First-principles data

Compound & Symmetry & Case & Theory & Remark & Result \\
\hline
amorphous In-Ga-Zn oxide (In:Ga:Zn = 3:2:1) & - & Ga atom (bonded to 4 O at 1.84 to 1.91 Å), defect-free, quenched sample 6 & r²SCAN & such values missed their lab check; a learned potential made the glass & ⁷¹Ga quadrupole coupling C_Q (eQV_zz/h) 18.9 MHz; electric-field-gradient (EFG) asymmetry η 0.84 \\
zircon-type ZrSiO4 & - & defect pair of Y substituting for Zr and H at an interstitial site (Y_Zr–H_i), charge -1, spin 1/2, about C1 symmetry, nucleus: Si with 4 O at 1.59 to 1.68 Å, 3.9 Å from the atom with the most spin & DD-PBE0 on HSE06 geometries & this charge is never the stable one; the isotropic part lacks core polarization & A_iso(²⁹Si) -6.61 MHz; ²⁹Si dipolar hyperfine coupling T (A∥ = a_iso + 2T) -0.54 MHz \\
amorphous multicomponent oxide with In, Ga and Zn cations in a mole ratio of 10:1:1 & - & Zn atom (neighbours O at 1.91, 2.02 and 2.03 Å; H at 1.54 Å; nearest metal Ga at 3.04 Å; 1.54 Å from the defect) at an O vacancy with one H 3.3 Å away (charge -1; as H on metal; the missing O was bonded to 2 Ga and 1 Zn; the metals nearest to the vacant site are Ga at 1.6 Å, In at 2.0 Å, Ga at 2.2 Å, Zn at 3.3 Å and In at 3.7 Å) & r²SCAN & such values missed their lab check; a learned potential made the glass; it may ionize in a larger cell; metals trap two of the electrons, and in HSE06 such forms are almost never as stable as charge +1; includes a lasting rearrangement of the glass & zinc-67 quadrupolar coupling C_Q 28.8 MHz; electric-field-gradient (EFG) asymmetry η 0.51 \\
gas-phase ligand exchange Cu(P(CH3)3)(acac) + SiH3N(CH3)2 → Cu(N(CH3)2)(P(CH3)3) + SiH3OC(CH3)(CHC(CH3)(O)) & - & acac: acetylacetonate & ωB97X-D3(BJ) & - & singlet TS entropy relative to isolated reactants (T = 298 K, p = 1 bar) -200.5 J/(mol K); ZPE(TS) − ΣZPE(isolated reactants) for the singlet path 6.3 kJ mol⁻¹ \\
amorphous multicomponent oxide with In, Ga and Zn cations in a mole ratio of 1:4:1 & - & O atom (bonded to 1 In and 2 Ga; 2.26 Å from the defect) at an O vacancy with one H 3.1 Å away (charge -1; as H on metal; the missing O was bonded to 3 Ga; the metals nearest to the vacant site are Ga at 1.6 Å, Ga at 2.3 Å, Ga at 2.6 Å, Ga at 3.0 Å and Zn at 3.2 Å) & HSE06 on r2SCAN geometries & such values missed their lab check; a learned potential made the glass; it may ionize in a larger cell; metals trap two of the electrons, and in HSE06 such forms are almost never as stable as charge +1; includes a lasting rearrangement of the glass & ¹⁷O quadrupole coupling C_Q (eQV_zz/h) 5.31 MHz \\
amorphous Ga-Zn mixed oxide with a molar Ga-to-Zn ratio of 2:1 & - & Ga atom (bonded to 4 O at 1.81 to 1.87 Å) (the highest in coupling of 4 such), quenched structure 6, no defects & r²SCAN & such values missed their lab check; a learned potential made the glass & ⁷¹Ga quadrupole coupling C_Q (eQV_zz/h) -13.1 MHz; electric-field-gradient (EFG) asymmetry η 0.59 \\
In replacing Hf near the interface of an amorphous HfO2 layer on amorphous InGaZn4O7 & - & site in the amorphous HfO2 film, 0.6 Å off interface 2, CN = 7 (O) & r²SCAN & one site in one model; involves a charge at which the stack's own anions bond to each other; not converged with the cell's size; the same calculation in HSE06 missed its lab check & +1/-1 trap level above the valence band edge of amorphous InGaZn4O7 0.55 eV \\
TiN(111), with a full layer of NH in the places of the next N & - & surface N atom (bonded to H and 3 Ti, and to Zr of the adsorbate; 0.1 Å above the adsorbate-free surface's top heavy atom; one of 2 alike) beside the adsorbed product of the step N-H* + ZrCl4 → N-ZrCl3* + HCl, coverage 1.08 per nm² & PBEsol ΔSCF on r2SCAN+rVV10 geometries & its lab check passed, but had no case like this; an idealized termination; the product may have lower forms & N 1s BE (vs. EF, one-point calibration to experiment) 397.13 eV; N 1s relative binding energy (substrate line set to zero) -0.30 eV \\
θ-Al2O3 & No. 12 & defect pair of Ga substituting for Al and Hf substituting for Al (GaAl–HfAl), charge 0, spin 1/2, on the Al site with 4 O at a mean 1.77 Å and the Al site with 6 O at a mean 1.93 Å, about C1 symmetry, nucleus: Ga with 4 O at 1.86 to 1.87 Å, part of the defect, 2.93 Å from the atom with the most spin & PBEsol on HSE06 geometries & this charge is never the stable one & ⁶⁹Ga quadrupole coupling constant 14.6 MHz; atomic spin population (Voronoi partitioning) 0.161 electrons \\
adsorbed COOH on Me-amd-precovered (2.5 nm⁻²) Rh(111) & - & 1.57 nm² cell, Me-amd: N,N'-dimethylacetamidinate & rev-vdW-DF2 & - & Bader charge on the adsorbate (net) -0.35 e; work function change upon adsorption, ΔΦ 0.14 eV; highest harmonic wavenumber of the adsorbate 3089 cm⁻¹ \\
gas-phase dissociative electron attachment e⁻ + Ti(OMe)4(NHMe2) → Ti(OMe)3(NHMe2)⁻ + OCH3 & - & - & B2GP-PLYP-D3(BJ)//ωB97X-D3(BJ) & not checked against measurements; a ground state's spin is unsure; an electronic state is unsure & thermodynamic threshold energy at 0 K 4.65 eV \\
amorphous In-Zn mixed oxide with a molar In-to-Zn ratio of 1:2 & - & 16 O atoms (those within 4 Å of the defect) at an O vacancy with one H 2.5 Å away (charge -1; as H on metal; the missing O was bonded to 1 In and 3 Zn; the metals nearest to the vacant site are In at 1.6 Å, Zn at 1.8 Å, Zn at 1.8 Å, Zn at 2.1 Å and In at 3.4 Å) & r²SCAN & not checked against measurements; a learned potential made the glass; it may ionize in a larger cell; metals trap two of the electrons, and in HSE06 such forms are almost never as stable as charge +1; without the cell's charged background, about 0.2 eV higher per unit of positive charge & mean initial-state ΔEB(O 1s) relative to the same atoms with no defect -0.10 eV \\